{"formula": "a-InGaZnO (In:Ga:Zn = 2:3:1)", "case": "Zn atom (bonded to 4 O; to 5 O without the defect; 3.60 Å from the defect) at interstitial H (charge -1; as a hydroxyl; nearest metals Ga at 2.3 Å, Ga at 2.4 Å, In at 2.7 Å, In at 2.8 Å and In at 3.0 Å)", "xc": "LAK on r2SCAN geometries", "remark": "such values missed their lab check; a learned potential made the glass; metals trap two of the electrons, and in HSE06 such forms are almost never as stable as charge +1; includes a lasting rearrangement of the glass", "quadrupole coupling C_Q of ⁶⁷Zn [MHz]": 18.7}
{"formula": "a-InGaZnO (In:Ga:Zn = 1:4:1)", "case": "Zn atom (neighbours O at 1.94, 1.98, 2.01 and 2.10 Å; nearest metal Ga at 2.90 Å; 2.41 Å from the defect) at interstitial H (charge +1; as a hydroxyl; nearest metals Zn at 2.4 Å, In at 2.7 Å, In at 2.8 Å, Zn at 2.9 Å and Ga at 3.2 Å)", "xc": "HSE06 on r2SCAN geometries", "remark": "such values missed their lab check; a learned potential made the glass", "quadrupole coupling C_Q of ⁶⁷Zn [MHz]": 33.5, "field-gradient asymmetry η": 0.14}
{"formula": "non-crystalline In-Zn oxide of metal composition In:Zn = 1:5", "case": "Zn atom (bonded to 4 O at 1.94 to 2.04 Å) (the lower in coupling of 2 such), defect-free, quenched sample 3", "xc": "HSE06 on r2SCAN geometries", "remark": "such values missed their lab check; a learned potential made the glass", "quadrupole coupling C_Q of ⁶⁷Zn [MHz]": 10.8}
{"formula": "non-crystalline Ga-Zn oxide of metal composition Ga:Zn = 1:5", "case": "Zn atom (with a share of the trapped electrons; neighbours O at 2.05, 2.08, 2.18 and 2.42 Å; nearest metal Zn at 2.65 Å; 1.62 Å from the defect) at an O vacancy with one H 2.4 Å away (charge -1; as H on metal; the missing O was bonded to 4 Zn; the metals nearest to the vacant site are Zn at 1.6 Å, Zn at 1.6 Å, Zn at 1.8 Å, Zn at 2.3 Å and Zn at 3.2 Å)", "xc": "HSE06 on r2SCAN geometries", "remark": "such values missed their lab check; a learned potential made the glass; the structure isn't a minimum in HSE06; it may ionize in a larger cell; metals trap two of the electrons, and in HSE06 such forms are almost never as stable as charge +1", "quadrupole coupling C_Q of ⁶⁷Zn [MHz]": 20.1, "field-gradient asymmetry η": 0.12}
{"formula": "non-crystalline In-Zn oxide of metal composition In:Zn = 1:2", "case": "Zn atom (bonded to 4 O at 1.92 to 2.00 Å) (the higher in coupling of 2 such), defect-free, quenched sample 3", "xc": "DFT-r2SCAN", "remark": "such values missed their lab check; a learned potential made the glass", "quadrupole coupling C_Q of ⁶⁷Zn [MHz]": 13.2, "field-gradient asymmetry η": 0.84}
{"formula": "non-crystalline Ga-Zn oxide of metal composition Ga:Zn = 5:1", "case": "Zn atom (bonded to 4 O; 3.37 Å from the defect) at interstitial H (charge -1; as H on metal; nearest metals Ga at 1.6 Å, Zn at 2.0 Å, Ga at 3.1 Å, Zn at 3.1 Å and Zn at 3.2 Å)", "xc": "LAK on r2SCAN geometries", "remark": "such values missed their lab check; a learned potential made the glass; usually not the lowest form at this charge; includes a lasting rearrangement of the glass", "quadrupole coupling C_Q of ⁶⁷Zn [MHz]": 12.2}
{"formula": "a-InGaZnO (In:Ga:Zn = 3:1:1)", "case": "Zn atom (neighbours O at 1.98, 2.02 and 2.05 Å; H at 1.63 Å; nearest metal Ga at 2.90 Å; 1.63 Å from the defect) at interstitial H (charge -1; as H on metal; nearest metals Zn at 1.6 Å, Ga at 1.8 Å, In at 3.1 Å, In at 3.3 Å and In at 3.3 Å)", "xc": "DFT-r2SCAN", "remark": "such values missed their lab check; a learned potential made the glass; usually not the lowest form at this charge", "quadrupole coupling C_Q of ⁶⁷Zn [MHz]": -10.7, "field-gradient asymmetry η": 0.26}
{"formula": "amorphous In-Ga-Zn oxide (In:Ga:Zn = 5:1:6)", "case": "Zn atom (bonded to 4 O; 3.75 Å from the defect) at an O vacancy with one H 2.1 Å away (charge -1; as H on metal; the missing O was bonded to 2 In and 2 Zn; the metals nearest to the vacant site are In at 1.4 Å, Zn at 2.2 Å, Zn at 2.6 Å, Zn at 2.7 Å and In at 2.7 Å)", "xc": "HSE06 on r2SCAN geometries", "remark": "such values missed their lab check; a learned potential made the glass; the structure isn't a minimum in HSE06; it may ionize in a larger cell; metals trap two of the electrons, and in HSE06 such forms are almost never as stable as charge +1", "quadrupole coupling C_Q of ⁶⁷Zn [MHz]": 15.5}